compound	functional	remark	result
Ta3Bi/a-Al2O3 interface	r2SCAN	a learned potential made the glass; this method failed a lab check: effective work function on HfO₂	effective work function of the metal on the dielectric 4.38 eV
Zr3In on amorphous SiO2	r2SCAN	a learned potential made the glass	effective work function of the metal on the dielectric 3.88 eV; vacuum WF of the gate electrode with the dielectric removed 3.72 eV; rigid work of separation 1.56 J m-2
BiW/a-ZrO2 interface	r2SCAN	a learned potential made the glass; this method failed a lab check: effective work function on HfO₂	effective work function of the metal on the dielectric 4.33 eV
AuLa/a-ZrO2 interface	r2SCAN	a learned potential made the glass; this method failed a lab check: effective work function on HfO₂	effective work function of the metal on the dielectric 3.63 eV
MgNi/a-ZrO2 interface	r2SCAN	a learned potential made the glass; this method failed a lab check: effective work function on HfO₂	effective work function of the metal on the dielectric 3.61 eV
CoV/a-Al2O3 interface	r2SCAN	a learned potential made the glass; this method failed a lab check: effective work function on HfO₂	effective work function of the metal on the dielectric 3.98 eV
MnPt/a-ZrO2 interface	r2SCAN	a learned potential made the glass; this method failed a lab check: effective work function on HfO₂	effective work function of the metal on the dielectric 4.57 eV
Pt3Y/a-Al2O3 interface	r2SCAN	a learned potential made the glass; this method failed a lab check: effective work function on HfO₂	effective work function of the metal on the dielectric 4.63 eV